Simulation summary

At the DFT-r2SCAN level, a Zn atom (bonded to 4 O; 3.69 Å from the defect) (the higher in coupling of 2 such) at an O vacancy holding one H (charge -1; as H on metal; the missing O was bonded to 2 In and 2 Zn; nearest metals Zn at 1.8 Å, Zn at 2.0 Å, In at 2.3 Å, In at 2.7 Å and Zn at 3.4 Å) in non-crystalline In-Zn oxide of metal composition In:Zn = 1:5 (remark: such values missed their lab check; a learned potential made the glass; it may ionize in a larger cell; metals trap two of the electrons, and in HSE06 such forms are almost never as stable as charge +1) shows a ⁶⁷Zn quadrupole coupling constant (C_Q) of 24.4 MHz and an EFG asymmetry parameter η of 0.10.
According to LAK on r2SCAN geometries, a Zn atom (bonded to 4 O; 3.41 Å from the defect) at an O vacancy holding two H (charge +2; as one H on metal and a hydroxyl; the missing O was bonded to 2 Ga and 1 Zn; nearest metals Ga at 1.7 Å, Ga at 1.9 Å, Zn at 2.3 Å, Zn at 2.7 Å and Ga at 3.4 Å) in non-crystalline Ga-Zn oxide of metal composition Ga:Zn = 1:1 (remark: such values missed their lab check; a learned potential made the glass) has a ⁶⁷Zn quadrupole coupling constant (C_Q) of -29.6 MHz.
According to DFT-r2SCAN, a Zn atom (bonded to 5 O; to 4 O without the defect; 2.36 Å from the defect) at interstitial H (charge -1; as a hydroxyl; nearest metals Zn at 2.2 Å, Zn at 2.3 Å, Zn at 2.3 Å, Zn at 2.4 Å and Zn at 2.5 Å) in non-crystalline Ga-Zn oxide of metal composition Ga:Zn = 1:5 (remark: such values missed their lab check; a learned potential made the glass; it may ionize in a larger cell; metals trap two of the electrons, and in HSE06 such forms are almost never as stable as charge +1) has a ⁶⁷Zn quadrupole coupling constant (C_Q) of 17.0 MHz and an EFG asymmetry parameter η of 0.23.
According to HSE06 on r2SCAN geometries, a Zn atom (bonded to 4 O; 3.11 Å from the defect) at interstitial H (charge +1; as a hydroxyl; nearest metals Zn at 2.2 Å, In at 2.5 Å, In at 2.7 Å, Zn at 2.8 Å and Zn at 2.9 Å) in amorphous In-Zn oxide (In:Zn = 1:2) (remark: such values missed their lab check; a learned potential made the glass) has a ⁶⁷Zn quadrupole coupling constant (C_Q) of -7.5 MHz.